rev-vdW-DF2 gives the reaction CH$_{3}$C* + O* → CH$_{2}$C* + OH* on the Ir(100) surface (remark: this method missed its lab check) an activation barrier from the separately adsorbed reactants of 0.92 eV. RPBE//rev-vdW-DF2 predicts that the reaction Ru(CH2CHCHCH2)(PhEt)* + O* → Ru(cyclo[C(CH2CH2)CHCHCHCHCH])(CH2CHCHCH2)* + OH* on Ru(10-15) precovered with 5.9 O per nm² (1.69 nm² cell, PhEt: ethylbenzene) (remark: the layer rearranges into a higher form than its reference, and a lower one may exist; the search may have missed a lower arrangement of the layer; further bonds break past the saddle) has an activation barrier from the separately adsorbed reactants of 2.11 eV.